Calculated properties

The reaction [C6H5S]* + Mo(CO)6 → [C6H5S]Mo(CO)5* + CO at a full inhibitor layer of benzenethiol (bound by PhSH + NH2* → C6H5S* + NH3; 3.4 per nm²) on a-Si₃N₄ with 4.3 NH₂/nm² and 4.3 NH/nm² (1.16 nm² cell) was studied in r2SCAN+rVV10 (remark: an unconfirmed saddle; one patch of a glass that a learned potential made; the slab has a lower form), where its d(Mo–S) of the reacting pair at the TS equals 4.00 Å and its d(Mo–C) of the reacting pair at the TS equals 2.75 Å.